Simulation summary

We ran PBEsol on r²SCAN+rVV10 geometries on anatase-phase TiO2 with vanadium substituting for 4 of the titanium atoms and 1 titanium vacancy in 12 formula units (minimum-energy configuration among those examined, symmetry P1, at zero applied stress, ideal anatase axes ordered a ≤ b) (remark: not checked against measurements) and found that its mean Born effective charge of O along a is -2.92 e, its mean Born effective charge of O along b is -2.85 e and its mean Born effective charge of O along c is -2.56 e.

We ran PBEsol on r²SCAN+rVV10 geometries on a (101) superlattice of rutile TiO2 and HfO2 (1 and 3 cation planes in turn, stress-free, space group Pc, the ideal rutile cell's axes) (remark: not checked against measurements) and found that its mean Born effective charge of O along a is -2.68 e, its mean Born effective charge of O along b is -2.75 e and its mean Born effective charge of O along c is -3.21 e.